[LAK] CdInAlO4 (space group No. 160) (remark: doubtful): m_h* (harmonic average over directions) = 3.138 mₑ
[PBE] Pb2Cd3S4Se (space group No. 44): m_h* (harmonic average over directions) = 0.965 mₑ
[r2SCAN] PbMn2SeTe2 (space group Imm2), on the lattice of PbMg2SeTe2: m_h* (harmonic average over directions) = 0.526 mₑ, maximum atom-resolved spin moment = 4.467 μB
[LDA] monoclinic KO3Cl (space group P21/m) (remark: doubtful): m_h* (harmonic average over directions) = 5.165 mₑ
[vdW-DF-cx] ordered Mg0.5Zn0.5O (space group No. 6), +2% biaxial strain in the (010) plane, other dimensions held: m_h* (harmonic average over directions) = 0.879 mₑ
[LDA] Al3As2Sb (space group P3m1): m_h* (harmonic average over directions) = 0.279 mₑ
[PBEsol] PbMgS2 (space group No. 156): m_h* (harmonic average over directions) = 0.305 mₑ
[PBEsol] MgCd2ZnO4 (space group No. 156): m_h* (harmonic average over directions) = 0.276 mₑ
[r2SCAN+rVV10] HfSeS (space group No. 164), +1.5% biaxial strain in the (0001) plane: m_h* (harmonic average over directions) = 0.297 mₑ, elastic strain energy = 5.239 meV per atom, average in-plane normal stress (+ tensile, − compressive) = 2.301 GPa
[PBEsol] Nb2O5 (space group No. 65), +2% uniaxial strain along [001], other dimensions held: m_h* (harmonic average over directions) = 2.082 mₑ, elastic strain energy = 10.60 meV per atom, uniaxial normal stress (compression negative) = 12.11 GPa
[PBEsol] AlPb2TaO6 (space group Fm-3m), on the lattice of ScPb2TaO6: m_h* (harmonic average over directions) = 0.490 mₑ
[WC] ordered AlP0.5As0.5 (space group No. 115): m_h* (harmonic average over directions) = 0.283 mₑ
[PBE] ordered Sn0.75Ge0.25O2 (space group No. 12), -1.5% uniaxial strain along [100]: m_h* (harmonic average over directions) = 1.911 mₑ, elastic strain energy = 1.104 meV per atom, uniaxial normal stress (compression negative) = -1.806 GPa
[PBEsol] Ce3ZrO8 (space group No. 12), -0.75% biaxial strain in the (100) plane (remark: doubtful): m_h* (harmonic average over directions) = 1.849 mₑ
[GFN1-xTB (tight binding)] alpha-Si3N4 (space group No. 159), -0.5% biaxial strain in the (0001) plane: m_h* (harmonic average over directions) = 2.416 mₑ
[PBEsol+U] cubic BaTiO3 (space group Pm-3m), -1% uniaxial strain along [001] (remark: doubtful): m_h* (harmonic average over directions) = 1.058 mₑ
[PBE] InI, 2D sheet, +0.5% uniaxial strain in its plane, at right angles to a shortest lattice vector (remark: doubtful): m_h* (harmonic average over directions) = 0.279 mₑ
[PBEsol] B3Al5N8 (space group No. 6): m_h* (harmonic average over directions) = 0.925 mₑ, Voigt–Reuss–Hill shear modulus = 133.3 GPa, VRH-averaged elastic modulus E = 337.3 GPa, Poisson's ratio (Voigt–Reuss–Hill average) = 0.265, Vickers hardness (empirical model) = 20.13 GPa
[r2SCAN] YGaO3 (space group No. 156): m_h* (harmonic average over directions) = 1.481 mₑ
[PBE] LaLuF6 (space group No. 10) (remark: doubtful): m_h* (harmonic average over directions) = 6.115 mₑ
[PBE] In3Se2S, 2D sheet (remark: doubtful): m_h* (harmonic average over directions) = 4.499 mₑ
[r2SCAN] GeBi4Te7 (space group P-3m1): m_h* (harmonic average over directions) = 0.084 mₑ
[r2SCAN] ZnV2O6 (space group No. 5), +2.4% biaxial strain in the (001) plane, other dimensions held (remark: doubtful: this method may have relaxed the cell to another structure than the given one): m_h* (harmonic average over directions) = 2.296 mₑ
[r2SCAN+D4] AgAuO (space group Cmme): m_h* (harmonic average over directions) = 0.364 mₑ